Computed values

At the PBEsol level, a 2D slab of tungsten ditelluride (biaxially strained in plane by +0.8%) (remark: without LO-TO splitting) shows a highest-frequency Γ mode without LO–TO splitting of 246 cm⁻¹.